First-principles data

At the r²SCAN level, the (011) surface of La5V3O7Se6 (space group Pmmn) (ending in OSe over La) shows a surface energy per unit area of 0.71 J/m2.

At the r²SCAN level, the (10-1) facet of double perovskite Ca₂AlTaO₆ (terminated by a half-occupied layer of O over a half-occupied layer of O, O, Ca₂AlTa, O and 2 O) shows a surface energy per unit area of 1.59 J/m2.

According to r²SCAN, the (001) surface of ZrRuP (space group Pnma) (ending in Ru over P) has a surface energy per unit area of 2.11 J/m2.

At the r²SCAN level, the (10-12) facet of YZnGa (space group P6₃/mmc) (terminated by ZnGa over 2 Y) shows a surface energy per unit area of 1.14 J/m2.

At the r²SCAN level, the (001) facet of LaPd₂SbP (space group P4/nmm) (terminated by a half-occupied layer of Pd over Sb) shows a surface energy per unit area of 1.22 J/m2.

According to r²SCAN, the (131) facet of Ta₅NbC₆ (space group C2/m) (terminated by Ta₅NbC₆ over Ta₅NbC₆) has a surface energy per unit area of 1.69 J/m2.

According to r2SCAN+rVV10, the (100) facet of C₈HN₄O₂Rb (space group P2₁/c) (terminated by OH over RbCN₂) has a surface energy per unit area of 0.19 J/m2.

According to r²SCAN, the (010) facet of AgAlO₂ (space group Pna2₁) (terminated by O over AgAl) has a surface energy per unit area of 1.56 J/m2.